formula & symmetry & case & functional & remark & result \\
\hline
orthorhombic MgY$_2$O$_4$ & Cmce & - & r2SCAN meta-GGA & - & electron effective mass m* 1.16 m₀ \\
RhCu2In & P4/mmm & +2.4% uniaxial strain along [001], other dimensions held & DFT (PBEsol) & - & lowest optical-branch frequency at the BZ center (negative for an imaginary mode) 115.7 cm-1 \\
CB4Cl6O & R3m & - & PET-OMat-S+D3(BJ) (machine-learned potential) & - & lowest optical-branch frequency at the BZ center (negative for an imaginary mode) 10.49 cm-1 \\
tetragonal Rb$_2$TeBr$_4$I$_2$ & I4/m & - & DFT (PBEsol) & without LO-TO splitting & maximum zone-center phonon frequency (no LO-TO splitting) 184 cm-1 \\